Relaxed structures from a DFT study of an ordered monolayer of the sulfonic acid C4H10O3S (R-SO3H → RSO3* + H*, R = butyl, H* on a surface anion) on bare monoclinic HfO2(-111)

They can include metastable forms, forms that only their symmetry keeps from distorting, and reference structures, such as a clean host or a free molecule. Many lattices were held, and may come from another functional. Learned potentials proposed many of the starting structures, and made any amorphous part.

A slab (4 C, 10 H, 12 Hf, 27 O and 1 S atoms), relaxed in rev-vdW-DF2 with the first 12 atoms held:
54
Lattice="6.2653 3.6776 0 -5.6051 3.6776 0 0 0 36" pbc="T T F"
O -3.946 3.174 1
O 4.985 4.093 1.448
O -1.22 4.177 1.553
Hf -2.428 2.306 1.904
O 2.559 4.306 1.949
O 1.771 1.988 2.135
Hf 3.791 2.556 2.16
Hf 0.645 3.773 2.445
Hf -5.026 3.994 2.425
O 0.221 5.776 2.943
O -0.571 2.208 3.154
O -3.358 3.061 3.492
O 3.729 2.898 4.134
O 1.034 3.846 4.505
O 0.233 0.269 4.737
Hf -0.127 5.709 5.064
O -1.39 4.103 5.221
Hf -0.28 2.253 5.275
O -2.22 1.677 5.548
Hf -3.342 3.498 5.48
Hf 2.785 3.777 5.767
O 1.781 1.825 6.056
O 1.63 5.593 6.285
O 4.49 2.901 6.646
O -0.25 2.682 7.305
O -3.021 3.557 7.612
O 2.42 3.677 7.891
Hf 1.484 1.704 8.191
Hf 1.987 5.674 8.443
O 0.217 0.129 8.462
O 0.034 5.088 8.648
Hf 4.468 3.246 8.69
Hf -1.258 3.495 8.825
O -2.291 1.622 9.144
O -2.384 5.302 9.306
O 0.379 2.529 9.818
H 0.71 3.023 10.594
O 1.726 5.768 10.659
O 5.117 3.189 10.834
H -3.751 4.507 11.45
S 0.421 5.835 11.405
O -0.208 4.525 11.562
H 3.166 2.688 12.358
C -3.701 4.591 12.547
H -0.245 1.145 12.716
H 1.462 3.04 12.732
C 2.293 2.342 12.93
H -2.916 3.884 12.873
C 0.829 6.409 13.048
C 0.556 0.527 13.16
H 1.631 5.731 13.385
H -0.082 6.185 13.624
H 2.526 2.414 14.007
H 0.569 0.76 14.241
